## wurtzite AlN, substitutional yttrium impurity at the aluminum site (Y_Al), charge +1, spin 1/2, about Cs symmetry, nucleus: Al with 4 N at 1.85 to 1.96 Å, 1.96 Å from the atom with the most spin
PBEsol on HSE06 geometries results
quadrupole coupling eQVzz/h of ²⁷Al: 9.66 MHz
net spin on the atom (in its Voronoi cell): 0.001 electrons